Simulation summary

rhombohedral InZnScO₄ [R3m] (under biaxial strain of +2% in the (0001) plane) was studied in DFT-PBE, where its calculated direct band gap equals 1.608 eV.